crystal	symmetry	theory	crystal density [g/cc]	E$_{hull}$ (compound itself excluded from the hull) [meV per atom]
Cs$_{2}$Co$_{2}$O$_{5}$	C2/c	r2SCAN+U	4.59	104